Simulation summary

r²SCAN predicts that Pt-site Ir (next to 12 Pt) in Pt4Rh (space group R-3m, rhombohedral) (1 in 28) has a lattice constant a of 2.766 Å, a lattice constant c of 33.85 Å, a mean distance from the doped site to its 12 nearest neighbours of 2.766 Å and a change in volume per atom of -0.230 %.
r²SCAN gives Ag5Y (space group F-43m, cubic) a lattice constant a of 7.757 Å.
r²SCAN+D3(BJ) predicts that Se-site P (site 4 of 4) in 6R-TaSe2 (space group R3m, rhombohedral) (25% P) has a lattice constant a of 3.451 Å, a lattice constant c of 36.80 Å, a mean distance from the doped site to its 3 nearest neighbours of 2.447 Å and a change in volume per atom of -3.648 %.
r²SCAN predicts that AlAu (space group Pnma, orthorhombic) has a lattice constant a of 6.176 Å, a lattice constant b of 3.548 Å and a lattice constant c of 6.297 Å.
r²SCAN predicts that PdRhIr (space group P-3m1, trigonal) has a lattice constant a of 2.719 Å and a lattice constant c of 13.36 Å.
r²SCAN predicts that Al substituting for Ga in La3Ni4Ga2 (space group C2/m) (1 in 6) has a lattice constant a of 10.30 Å, a lattice constant b of 4.230 Å, a lattice constant c of 8.183 Å, a mean distance from the doped site to its 5 nearest neighbours of 2.471 Å and a change in volume per atom of 0.268 %.
GGA-PBEsol gives In-site Zn in InPt2Ba5 (space group Fmmm, orthorhombic) (1 in 4) a lattice constant a of 11.95 Å, a lattice constant b of 11.97 Å, a lattice constant c of 15.75 Å, a mean distance from the doped site to its 10 nearest neighbours of 3.698 Å and a change in volume per atom of -0.627 %.
GGA-PBEsol gives a (100) film of PtSiS (about 9 Å thick) a lattice constant a of 5.714 Å, a lattice constant b of 5.828 Å, a mean distance to the nearest neighbour of 2.213 Å and a height between the outermost atoms of 7.157 Å.
r²SCAN gives Mg-site Pb in Al2GaZnMg (space group I4mm, tetragonal) (1 in 5) a lattice constant a of 4.028 Å, a lattice constant c of 11.31 Å, a mean distance from the doped site to its 16 nearest neighbours of 3.305 Å and a change in volume per atom of 2.062 %.
r²SCAN+D3(BJ) predicts that Se-site Sb (site 1 of 4) in GaIn7Se4S4 (space group P1, triclinic) (1 in 8) has a lattice constant a of 3.875 Å, a lattice constant b of 6.864 Å, a lattice constant c of 17.21 Å, a mean distance from the doped site to its 3 nearest neighbours of 2.802 Å and a change in volume per atom of 1.139 %.
r²SCAN predicts that Ag3Br2Cl2 (space group P-1) has a lattice constant a of 4.040 Å, a lattice constant b of 6.565 Å, a lattice constant c of 6.730 Å, a density of 5.356 g/cm³, a mean distance to the nearest neighbour of 2.609 Å and a shortest distance between two atoms of 2.575 Å.
r²SCAN gives Hf2Nb3MoN6 (space group Amm2) a lattice constant a of 5.575 Å, a lattice constant b of 3.003 Å, a lattice constant c of 15.55 Å, a density of 10.40 g/cm³, a mean distance to the nearest neighbour of 2.193 Å and a mean distance from Hf to its 6 nearest neighbours of 2.255 Å.
r²SCAN gives WZr3N6 (space group Cmc21, orthorhombic) a lattice constant a of 8.592 Å, a lattice constant b of 10.93 Å and a lattice constant c of 5.321 Å.
r²SCAN+rVV10 gives ReMo2TaSe8 (space group Pmm2, orthorhombic) a lattice constant a of 3.366 Å, a lattice constant b of 12.71 Å and a lattice constant c of 5.785 Å.
GGA-PBEsol predicts that Ni-site Pt (next to 4 Cu and 8 Ni) in CuNi4Co3 (space group P4mm, tetragonal) (12.5% Pt) has a lattice constant a of 2.479 Å, a lattice constant c of 14.10 Å, a mean distance from the doped site to its 12 nearest neighbours of 2.540 Å and a change in volume per atom of 3.131 %.
r²SCAN predicts that As substituting for N in TaMoN (space group P4/nmm) (25% As) has a lattice constant a of 3.038 Å, a lattice constant c of 9.868 Å, a mean distance from the doped site to its 6 nearest neighbours of 2.844 Å and a change in volume per atom of 23.08 %.